DFT results

At the GGA-PBEsol level, Ta3NbO10 [Cm] (+1.5% biaxial strain in the (100) plane) shows a volume of 14.0 Å³/atom.
At the GGA-PBEsol level, orthorhombic Ti2N2O [Cmc21, #36] shows a lattice constant a of 10.03 Å, a lattice constant b of 5.980 Å, a lattice constant c of 5.427 Å, a density of 2.853 g/cm³ and a mean distance to the nearest neighbour of 1.843 Å.